Calculated properties

Crystal  Space group  Method  Remark  Result
CdCuSe<sub>2</sub>  No. 160  PBE+SOC  -  density of states N(E) averaged over approximately E<sub>F</sub> ± 0.2 eV 0.586 states/eV per atom; mean Fermi speed 3.862 10⁵ m/s
BiLu<sub>2</sub>P  No. 166  PBE+D3  -  density of states N(E) averaged over approximately E<sub>F</sub> ± 0.2 eV 0.297 states/eV per atom; mean Fermi speed 5.756 10⁵ m/s
hexagonal close-packed Pd  -  r2SCAN  -  density of states N(E) averaged over approximately E<sub>F</sub> ± 0.2 eV 2.211 states/eV per atom; mean Fermi speed 2.361 10⁵ m/s
MnFePt6  Fm-3m  LDA  not the ground state  density of states N(E) averaged over approximately E<sub>F</sub> ± 0.2 eV 0.902 states/eV per atom; largest local magnetic moment (spin contribution) 3.492 μB